Simulation summary

We ran GGA-PBEsol on YScTa2O8 (space group I-4) (on the lattice of YLuTa2O8) and found that its conduction-band effective mass is 2.87 m0.